Computed values

| compound | symmetry | functional | remark | E_f [eV atom⁻¹] |
|---|---|---|---|---|
| Ag2ScBO4 | I-4 | LDA | doubtful: it includes the strain energy of another functional's geometry | -2.05 |
| HfTi2Ir9 | P-3m1, trigonal | r²SCAN | - | -0.82 |
| Pt2ZnAl | P4/mmm, tetragonal | optB88-vdW | - | -0.75 |
| Li2NbAsO6 | R-3, rhombohedral | r²SCAN | - | -2.19 |
| YNiAg | Cmcm, orthorhombic | HSE | - | -0.30 |
| Nb5C2N3 | P-6m2, hexagonal | WC | - | -1.07 |
| Sc2ZnO4 | R3m | r²SCAN-L | - | -3.03 |
| Cs3RbBr8 | Cm, monoclinic | r²SCAN+SOC | - | -1.50 |